Compound, System, Functional, Remark, Result
clean copper (111) surface, "reaction Ru(EtCp)2 → C14H17Ru* + H* (by C-H scission; Ru(EtCp)2 = bis(ethylcyclopentadienyl)ruthenium) at a full inhibitor layer of 1,3-diisopropylimidazol-2-ylidene (bound by IiPr → IiPr*; 1.3 per nm²), 1.48 nm² cell, gas at 10 Pa", transition-state theory on rev-vdW-DF2//r²SCAN+rVV10, not checked against measurements; assumes that the H is carried off; with estimated vibrations, "log10 of the net rate per site in s⁻¹, ignoring competing reactions (150 °C) -19.2; log10 of the net rate per site in s⁻¹, ignoring competing reactions (250 °C) -15.7; log10 of the net rate per site in s⁻¹, ignoring competing reactions (350 °C) -13.2"
"OH-covered m-HfO2(-111) (terminal hydroxyls: 2.3 nm⁻², bridging hydroxyls: 2.3 nm⁻²)", "reaction MoF6 → MoF5* + F*, 1.31 nm² cell, gas at 10 Pa", transition-state theory on optB88-vdW//r²SCAN+rVV10, "r2SCAN+rVV10 missed its lab check on sticking probabilities; a higher saddle may lie on the way; an unconfirmed saddle; from a constrained structure, not a true saddle; includes a rearrangement of the surface; other bonds change too; the adsorbed and transition states count from slightly different forms of the surface; the adsorbed molecule has a nearly broken bond; the product can fall back, so it assumes a further step that takes 1 s", "log10 of the net rate per site in s⁻¹, ignoring competing reactions (150 °C) 0.2; log10 of the net rate per site in s⁻¹, ignoring competing reactions (250 °C) 0.6; log10 of the net rate per site in s⁻¹, ignoring competing reactions (350 °C) 0.9; log10 of the net rate per site in s⁻¹, ignoring competing reactions (450 °C) 0.8"
hydroxylated hexagonal La2O3(0001) (10.0 OH/nm²), "reaction O-H* + Hf(NMe2)4 → O-Hf(NMe2)3* + HNMe2 (Hf(NMe2)4 = tetrakis(dimethylamido)hafnium) at a full inhibitor layer of aniline (bound by aniline + OH* → C6H6N* + H2O; 3.3 per nm²), 1.20 nm² cell, gas at 10 Pa", transition-state theory on rev-vdW-DF2//r²SCAN+rVV10, "not checked against measurements; a higher saddle may lie on the way; a product has no bond to the surface, and might desorb; a surface atom is drawn up, over an unknown barrier; an unconfirmed saddle; the separated products may be too high; the slab has a lower form; the surface has many forms, and lower ones may exist; with estimated vibrations", "log10 of the net rate per site in s⁻¹, ignoring competing reactions (150 °C) -26.3; log10 of the net rate per site in s⁻¹, ignoring competing reactions (250 °C) -22.8; log10 of the net rate per site in s⁻¹, ignoring competing reactions (350 °C) -20.4"
clean molybdenum (110) surface, "reaction Ru(tmm)(CO)3 → Ru(tmm)(CO)2* + CO* (Ru(tmm)(CO)3 = tricarbonyl(trimethylenemethane)ruthenium) at a full inhibitor layer of butanal (bound by butanal → C4H7O* + ½ H2; 5.9 per nm²), less one molecule per cell,, 1.54 nm² cell, gas at 10 Pa", transition-state theory on rev-vdW-DF2//r²SCAN+rVV10, "not checked against measurements; a spectator ligand has slipped on or left its metal; from a constrained structure, not a true saddle; the inhibitors move aside, over an unknown barrier; the top may be a constrained point on the way into the layer; the top may be too high; with estimated vibrations", "log10 of the net rate per site in s⁻¹, ignoring competing reactions (150 °C) -25.6; log10 of the net rate per site in s⁻¹, ignoring competing reactions (250 °C) -21.2"
clean cobalt (0001) surface, "reaction Hf(NEtMe)4 → Hf(NEtMe)3* + NEtMe* (Hf(NEtMe)4 = tetrakis(ethylmethylamido)hafnium), 1.47 nm² cell, gas at 10 Pa", transition-state theory on rev-vdW-DF2//r²SCAN+rVV10, "this method missed its lab check on sticking probabilities; crowded by its periodic images; from a constrained structure, not a true saddle; with estimated vibrations", "log10 of the net rate per site in s⁻¹, ignoring competing reactions (150 °C) 4.1; log10 of the net rate per site in s⁻¹, ignoring competing reactions (250 °C) 4.1; log10 of the net rate per site in s⁻¹, ignoring competing reactions (350 °C) 3.2; log10 of the net rate per site in s⁻¹, ignoring competing reactions (450 °C) 0.5"
clean ruthenium (0001) surface, "reaction RuO4 → RuO3* + O* at a full inhibitor layer of (dimethylamino)dimethyl(octyl)silane (bound by SiMe2(nOct)(NMe2) → SiC12H28N* + ½ H2; 1.9 per nm²), less one molecule per cell,, 1.57 nm² cell, gas at 10 Pa", transition-state theory on rev-vdW-DF2//r²SCAN+rVV10, not checked against measurements; its electronic state is in doubt; the reference layer relaxed to a lower form; with estimated vibrations, "log10 of the net rate per site in s⁻¹, ignoring competing reactions (150 °C) 4.3; log10 of the net rate per site in s⁻¹, ignoring competing reactions (250 °C) 4.3; log10 of the net rate per site in s⁻¹, ignoring competing reactions (350 °C) 4.2"
amorphous Al2O3 with 7.2 OH/nm², "reaction MoCl5 → MoCl5* (between the inhibitors) at a full inhibitor layer of bis(dimethylamino)dimethylsilane (bound by SiMe2(NMe2)2 + H* → SiC4H12N* + C2H7N; 1.8 per nm²), 1.11 nm² cell, gas at 10 Pa", transition-state theory on r²SCAN+rVV10, "not checked against measurements; from a constrained structure, not a true saddle; one patch of a glass that a learned potential made; the product can fall back, so it assumes a further step that takes 1 s; the slab has a lower form; the top may be a constrained point on the way into the layer; with estimated vibrations", "log10 of the net rate per site in s⁻¹, ignoring competing reactions (250 °C) 2.9; log10 of the net rate per site in s⁻¹, ignoring competing reactions (400 °C) -0.2; log10 of the net rate per site in s⁻¹, ignoring competing reactions (550 °C) -2.7"
amorphous SiO2 with 4.1 OH/nm², "reaction O-[C3H9Si]* + SiH2I2 → O-SiH2I* + [C3H9Si]I at a full inhibitor layer of (dimethylamino)trimethylsilane (bound by SiMe3(NMe2) + H* → SiC3H9* + C2H7N; 2.8 per nm²), less one molecule per cell,, 1.45 nm² cell, gas at 10 Pa", transition-state theory on rev-vdW-DF2//r²SCAN+rVV10, not checked against measurements; one patch of a glass that a learned potential made; the slab has a lower form; with estimated vibrations, "log10 of the net rate per site in s⁻¹, ignoring competing reactions (250 °C) -19.1; log10 of the net rate per site in s⁻¹, ignoring competing reactions (400 °C) -15.0; log10 of the net rate per site in s⁻¹, ignoring competing reactions (550 °C) -12.5"
wurtzite-phase ZnO(0001) hydroxylated to a coverage of 5.6 bridge-bonded OH per nm², "reaction [C4H9S]* + HfCl4 → Cl* + [C4H9S]HfCl3* at a full inhibitor layer of butanethiol (bound by BuSH + OH* → C4H9S* + H2O; 5.5 per nm²), 1.44 nm² cell, gas at 10 Pa", transition-state theory on optB88-vdW//r²SCAN+rVV10, "not checked against measurements; from a constrained structure, not a true saddle; in the adsorbed product the ligand only bridges to the surface; other bonds change too; the polar slab has an unscreened field; the product can fall back, so it assumes a further step that takes 1 s; the top may be a constrained point on the way into the layer; the top of the way in, as none of the reaction's own was located; with estimated vibrations", "log10 of the net rate per site in s⁻¹, ignoring competing reactions (150 °C) -25.4; log10 of the net rate per site in s⁻¹, ignoring competing reactions (250 °C) -21.9; log10 of the net rate per site in s⁻¹, ignoring competing reactions (350 °C) -20.5"
"amorphous WO3 with 4.1 OH per nm² (a model of tungsten's native oxide), carrying the product of O-H* + MoCp2H2 → O-MoH2(C5H5)* + CpH", "reaction MoH2(C5H5)* + H2 → MoH3(C5H5)* + H* (with that H on an atom that held the fragment), 1.46 nm² cell, gas at 10 Pa", transition-state theory on optB88-vdW//r²SCAN+rVV10, "not checked against measurements; a higher saddle may lie on the way; an unconfirmed saddle; its electronic state is in doubt; one patch of a glass that a learned potential made; the product can fall back, so it assumes a further step that takes 1 s", "log10 of the net rate per site in s⁻¹, ignoring competing reactions (150 °C) -10.7; log10 of the net rate per site in s⁻¹, ignoring competing reactions (250 °C) -10.6; log10 of the net rate per site in s⁻¹, ignoring competing reactions (350 °C) -10.6; log10 of the net rate per site in s⁻¹, ignoring competing reactions (450 °C) -10.6"
bare TiN(100), "reaction [C2H5O]* + HfCl4 → Cl* + [C2H5O]HfCl3 at a full inhibitor layer of ethanol (bound by EtOH → C2H5O* + ½ H2; 6.7 per nm²), less one molecule per cell,, 1.78 nm² cell, gas at 10 Pa", transition-state theory on r²SCAN+rVV10, "not checked against measurements; from a constrained structure, not a true saddle; in the adsorbed product the ligand only bridges to the surface; the constraint may raise the top; the products lie above the transition state; with estimated vibrations", "log10 of the net rate per site in s⁻¹, ignoring competing reactions (150 °C) 2.4; log10 of the net rate per site in s⁻¹, ignoring competing reactions (250 °C) 1.7; log10 of the net rate per site in s⁻¹, ignoring competing reactions (350 °C) 1.3"
clean tungsten (110) surface, "reaction [C4H9S]* + HfCp(OMe)3 → OMe* + [C4H9S]Hf(C5H5)(OMe)2 (HfCp(OMe)3 = (cyclopentadienyl)trimethoxohafnium) at a full inhibitor layer of butanethiol (bound by BuSH → C4H9S* + ½ H2; 6.1 per nm²), 1.48 nm² cell, gas at 10 Pa", transition-state theory on optB88-vdW//r²SCAN+rVV10, "not checked against measurements; an inhibitor lifts off the surface, over an unknown barrier; from a constrained structure, not a true saddle; the final products' energy is unknown; with estimated vibrations", "log10 of the net rate per site in s⁻¹, ignoring competing reactions (150 °C) -81.5; log10 of the net rate per site in s⁻¹, ignoring competing reactions (250 °C) -67.4; log10 of the net rate per site in s⁻¹, ignoring competing reactions (350 °C) -57.7"